YMoN2 (space group Pnma), dilute Al solute by r2SCAN → ΔH_sol(Al on N site) 5.11 eV, solution energy of Al on the N site at saturation 7.04 eV, relaxation volume of Al on the N site 14.5 Å³